| crystal | symmetry | system | functional | mean outward relaxation of the nearest neighbours around the defect [Å] | maximum host-atom displacement [Å] |
|---|---|---|---|---|---|
| MgNbRuAl | F4̄3m | neutral antisite Al on the Nb sublattice (Al_{Nb}), 32 atoms per supercell | r2SCAN | -0.016 | 0.083 |